Calculated properties

At the RPBE ΔSCF on r2SCAN+rVV10 geometries level, a surface Ir atom (bonded to O and 9 Ir, and to Sn of the adsorbate; 1.2 Å below the adsorbate-free surface's top heavy atom; one of 3 alike) beside reacted SnCl4 (split into ClSn (on Ir) and 3 × Cl (on Ir)) on Ir(111)-(2×2)-O (θ = 1/4, fcc sites) (θ = 0.98 nm⁻²) (remark: its lab check passed, but had no case like this; other products may be lower) shows an Ir 4f7/2 core-level binding energy (CLBE, Fermi-level reference, aligned to one measured peak) of 60.62 eV and an Ir 4f7/2 binding energy shift relative to the substrate peak of -0.19 eV.